Calculated properties

HSE gives the (11-20) surface plane of BaGdO2 (space group R-3m, no. 166) (7.1-Å-thick slab) (remark: doubtful: it includes the strain energy of another functional's geometry) a surface energy of 0.82 J/m².
HSE predicts that the (110) surface plane of RbCl2F (space group P4/mmm, no. 123) (8.4-Å-thick slab) has a surface energy of 0.09 J/m².
GGA-PBEsol predicts that the (010) surface of MgZn2Te3 (space group Cmc21) (11.4 Å film) has a surface energy of 0.34 J/m².
GGA-PBEsol predicts that the (010) surface plane of CdGePAs (space group Cc, no. 9) (8.2-Å-thick slab) has a surface energy of 0.64 J/m².
PET-OMAD-S (machine-learned potential) predicts that the (11-20) surface plane of Mg2CdHgTe4 (space group P3m1, no. 156) (9.2-Å-thick slab) has a surface energy of 0.24 J/m².
GGA-PBEsol gives the (101) surface plane of PdAg4Zn5 (space group P4/mmm, no. 123) (9.1-Å-thick slab) a surface energy of 1.31 J/m².
HISS gives the (11-20) surface plane of Ba3AlN3 (space group P63/m, no. 176) (8.0-Å-thick slab) (remark: doubtful: it includes the strain energy of another functional's geometry) a surface energy of 0.93 J/m².
r²SCAN gives the (11-20) surface plane of ZnGeN2 (zinc germanium dinitride) (space group R3m, no. 160) (4.8-Å-thick slab) a surface energy of 1.50 J/m².